Simulation summary

- I/W(110) adlayer system with atomic I, 1.14 nm² cell: rev-vdW-DF2 ΔE_f per adsorbate at 6.1 nm^-2 vs. I2(g), mean -2.30 eV, ΔE_f per adsorbate at 7.0 nm^-2 vs. I2(g), mean -2.20 eV, ΔE_f per adsorbate at 7.9 nm^-2 vs. I2(g), mean -1.97 eV
- Y-doped wurtzite AlN with Y on 16.7% of cation sites, (0001) film at 0% biaxial strain, one quasi-random Al40Y8N48 cell: r2SCAN (remark: not checked against measurements) a-axis length 3.228 Å, c 5.084 Å
- glassy SrTiO3, reaction Sr-O + H2O → Sr-OH + H-O of one molecule with one Sr-O bond, at one 2.65 Å bond picked as typical, with the attacked Sr bonded to 7 O, and the leaving O to 1 Ti and 3 Sr at angles of 101°, 116° and 125° to the bond: r²SCAN on r²SCAN+rVV10 geometries (remark: barely checked against measurements; a learned potential made the glass; other bonds change too; probably about 0.2 eV too low, to judge by coupled cluster on molecules; the search is unsure in glasses with a metal; a higher saddle may lie on the way) ΔE‡ (relative to the separated gas molecule and glass) 0.31 eV
- F-terminated α-quartz SiO2(0001) (9.7 F/nm²), etch step (*O)SiF3 + HF(g) + H2O(g) → *OH + H2O(g) + SiF4(g) (HF breaking the last Si-O back bond, with H2O as the proton's relay; once the site has reacted with 1 HF), 1.44 nm² cell: r²SCAN+rVV10 (remark: this method missed its lab check on barriers; a higher saddle may lie on the way; the saddle covers only a later part of the step; the saddle covers only part of the step) reverse barrier from the adsorbed products 1.33 eV
- the reaction CCH2CHC* + O* → CCHCHC* + OH* on Ru(0001): r²SCAN+rVV10//rev-vdW-DF2 (remark: not checked against measurements) reaction energy with each species adsorbed separately 0.34 eV
- monoclinic HfO2 in P21/c, C on O's site, threefold O site, charge -2: r2SCAN nearest-neighbor C–O distance 2.66 Å, bond-stretching force constant k between C and its nearest O neighbor 4.8 eV/Å², distance between C and its 2nd closest neighboring O atom 2.70 Å, bond-stretching force constant between carbon and its 2nd closest oxygen atom 4.4 eV/Å²
- aqueous reaction with reactants CH3C(O)OOH and Ge(OH)(SiH3)3 and products CH3COOH and Ge(OH)(SiH3)2(OSiH3), undissociated molecules at 1 mol/L in pure water, no explicit solvent: r²SCAN-D4/SMD//B3LYP-D4 (remark: checked against only a few measurements) Gibbs free energy of reaction at 25 °C -424.5 kJ mol⁻¹
- amorphous Si3N4 film surface with NH2 and NH site densities of 4.3 and 4.3 nm⁻², respectively, chlorotrimethylsilane adsorbed, 1.16 nm² cell: r²SCAN+rVV10 (remark: one patch of a glass that a learned potential made; the slab has a lower form) shortest Cl–H distance between the molecule and the surface (Cl in the molecule, H in the surface) 2.70 Å, net molecular charge in the adsorbed state (Bader partitioning) 0.00 e
- *TaI5 → *TaI4 + *I on Al3Ta(110) (Al-terminated): optB88-vdW//rev-vdW-DF2 (remark: this method puts whole depositions too far uphill) reaction energy with each species adsorbed separately -1.31 eV
- a 5-layer stack of MoS2 in AbA CaC BcB CaC AcA stacking, sites lettered from the bottom, anions in capitals: optB86b-vdW (remark: not checked against measurements) interlayer distance between the facing atomic planes of layers 1 and 2 from the bottom 3.035 Å, interlayer distance between the facing atomic planes of layers 2 and 3 from the bottom 3.035 Å, interlayer distance between the facing atomic planes of layers 3 and 4 from the bottom 3.035 Å, interlayer distance between the facing atomic planes of layers 4 and 5 from the bottom 3.059 Å
- sinoite (Si2N2O), (B_Si + V_O) complex, charge +1, atom: N with 1 B at 1.47 Å and 2 Si at 1.74 to 1.75 Å, 1.5 Å from the defect: r2SCAN (remark: the vacancy's electrons may be shared out unevenly) ground-state Bader charge of N -2.27 e, Δq_Bader(N) relative to the pristine bulk 0.04 e
- gas-phase dissociation YMeCl2⁺ → YMeCl + Cl⁺: ωB97M-V//ωB97X-D3(BJ) (remark: not checked against measurements) ΔE_diss(0 K) 9.76 eV